{"formula": "BaAg2In5", "sg": "Immm, No. 71", "xc": "r²SCAN", "interband ε_2 at 0.5 eV": 52, "interband ε_2 at 0.75 eV": 52, "interband ε_2 at 1 eV": 59, "interband ε_2 at 1.25 eV": 48, "interband ε_2 at 1.5 eV": 42, "interband ε_2 at 2 eV": 22}
{"formula": "O3-lithium titanium disulfide", "xc": "r²SCAN", "interband ε_2 at 3 eV": 6.6, "interband ε_2 at 5 eV": 9.4}
{"formula": "BaIr4Ge6", "sg": "I-42m, No. 121", "xc": "r²SCAN", "interband ε_2 at 3 eV": 18, "interband ε_2 at 5 eV": 10}
{"formula": "LaYPd4", "sg": "F-43m, No. 216", "xc": "r²SCAN", "interband ε_2 at 0.5 eV": 65, "interband ε_2 at 0.75 eV": 57, "interband ε_2 at 1 eV": 52, "interband ε_2 at 1.25 eV": 29, "interband ε_2 at 1.5 eV": 30, "interband ε_2 at 2 eV": 18}
{"formula": "LuFeC2", "sg": "Amm2, No. 38", "xc": "r²SCAN", "interband ε_2 at 0.5 eV": 20, "interband ε_2 at 0.75 eV": 7.1, "interband ε_2 at 1 eV": 6.6, "interband ε_2 at 1.25 eV": 8.5, "interband ε_2 at 1.5 eV": 11, "interband ε_2 at 2 eV": 13}
{"formula": "LaPd2Bi", "sg": "P63/mmc, No. 194", "xc": "r²SCAN", "interband ε_2 at 0.5 eV": 67, "interband ε_2 at 0.75 eV": 53, "interband ε_2 at 1 eV": 23, "interband ε_2 at 1.25 eV": 12, "interband ε_2 at 1.5 eV": 12, "interband ε_2 at 2 eV": 5.7}
{"formula": "AuBe5", "sg": "F-43m, No. 216", "xc": "r²SCAN", "interband ε_2 at 3 eV": 15, "interband ε_2 at 5 eV": 11}
{"formula": "YbPtIn", "sg": "P-62m", "xc": "r²SCAN", "interband ε_2 at 3 eV": 11, "interband ε_2 at 5 eV": 6.1}
{"formula": "Ca2RhGa12", "sg": "P4/mmm, No. 123", "xc": "r²SCAN", "interband ε_2 at 3 eV": 17, "interband ε_2 at 5 eV": 6.2}
{"formula": "Bi5S7", "sg": "C2/m", "xc": "r²SCAN+rVV10", "interband ε_2 at 3 eV": 23, "interband ε_2 at 5 eV": 8.0}
{"formula": "V2ZnGa", "sg": "P4/mmm", "xc": "r²SCAN", "interband ε_2 at 3 eV": 20, "interband ε_2 at 5 eV": 7.6}
{"formula": "SrAg2Zn9", "sg": "R-3m, No. 166", "xc": "r²SCAN", "interband ε_2 at 3 eV": 15, "interband ε_2 at 5 eV": 3.3}